Computed values

HSE06 predicts that Rb3NaAuICl2 (Pm) (+0.75% shear strain between [100] and [010]) (remark: doubtful: the cell may not be fully relaxed) has an average distance from each atom to its closest neighbor of 3.216 Å.

r2SCAN predicts that CHf2V (P6_3/mmc, No. 194) has a formation energy from the elements of -0.35 eV/atom.

r2SCAN predicts that GaN4Zn3 (P-43m, No. 215) has a volume of 11.6 Å3/atom.

r2SCAN gives VMoNi10 (P-1) a density of states within about 0.4 eV of the Fermi energy of 1.024 states/eV per atom, an ω_max(Γ) of the simulation cell of 291.7 cm^-1 and a ΔH_mix relative to VNi5 (C2/m) and MoNi5 (C2/m) of 0.518 meV/atom.

PBEsol gives CdMg3STe3 (R3m, No. 160) (lattice parameters set to Mg3ZnSTe3 values) a lowest zone-centre optic mode frequency (negative when imaginary) of 36.34 cm^-1, an ε∞ (isotropic average) of 6.032, a n_avg (long-wavelength limit, mean over directions) of 2.456 and an optical anisotropy Δn (ne − no) of -0.062.

HSE06+BSE predicts that CaF4Ge (Amm2, No. 38) has an Eb (lowest direct exciton) of 1.375 eV, an optical gap (lowest bright exciton) of 4.632 eV and an index of refraction n at a wavelength of 589 nm accounting for electron-hole attraction of 1.812.

LDA predicts that Al2AsIn2N3 (Pmm2, No. 25) has a density of states within about 0.2 eV of the Fermi energy of 0.118 states/eV per atom.

r2SCAN gives MgPbSe6Sn4 (P2/m, No. 10) ([001]–[010] shear strain: +3.6%) (remark: without LO-TO splitting) a top zone-centre optical mode of 204 cm^-1.

SevenNet-l3i5+D3(BJ) (machine-learned potential) predicts that CsRbAs2F8 (C2) has a bulk elastic modulus of 14 GPa.

vdW-DF-cx gives GaNOZn (Pmc2_1, No. 26) a calculated energy gap of 1.27 eV.

PBEsol gives TiIrGe (F-43m) a formation energy from the elements of -0.64 eV/atom.

HSE06 predicts that AgCl6IrK2 (P-3m1, No. 164) has an a-axis length of 6.977 Å, a c lattice constant of 6.878 Å, a density ρ of 3.384 g/cm³, an average distance from each atom to its closest neighbor of 2.577 Å, a minimum distance from Cl to its nearest neighbors of 2.354 Å and a maximum distance from Cl to its first-shell neighbors of 2.354 Å.

r²SCAN+D3(BJ) predicts that MoVS2Se2 (P3m1) (at 2 GPa) has a magnetic moment per atom of 0.16 μ_B/atom.

r²SCAN+rVV10 predicts that LaLuNb2O8 (I-4, No. 82) has a volume of 12.8 Å3/atom.

HSE06 predicts that Br5Cs2HfI (I4mm, No. 107) (uniaxial strain ε = -2% along [110]) has a calculated energy gap of 3.78 eV.

r²SCAN-L gives MgScPtAu (F-43m) a density of states within about 0.2 eV of the Fermi energy of 0.519 states/eV per atom and an average band velocity magnitude at EF of 7.577 10⁵ m/s.

PBEsol predicts that rutile molybdenum dioxide has a lowest zone-centre optic mode frequency (negative when imaginary) of 145.6 cm^-1.

SevenNet-0+D3(BJ) (machine-learned potential) predicts that BiCa2O6Sb (C2/m, No. 12) has a lowest zone-centre optic mode frequency (negative when imaginary) of 38.29 cm^-1.

PBEsol predicts that C2Nb2SiW (P6_3/mmc, No. 194) has a C33 of 349.5 GPa, a C44 of 178.4 GPa, a Voigt-Reuss-Hill Poisson ratio ν_VRH of 0.303, a polycrystalline P-wave velocity of 6.631 km s⁻¹, a shear sound speed (polycrystalline) of 3.528 km s⁻¹ and a Debye temperature (elastic) of 506.1 K.

PBEsol predicts that MoN4Ru2Ti (P3m1, No. 156) (remark: without LO-TO splitting) has a top zone-centre optical mode of 631 cm^-1.

r2SCAN gives CdSe4TeZn4 (Imm2, No. 44) a formation energy from the elements of -0.75 eV/atom.

PBEsol predicts that AgBr3Fr4 (Cmmm, No. 65) has a conduction-band effective mass of 0.48 m_e.

rev-vdW-DF2 gives BaSi4Sr (Immm, No. 71) a calculated energy gap of 0.00 eV.

PBEsol predicts that GaMgTaZn (I-4m2, No. 119) has a bulk elastic modulus of 112 GPa.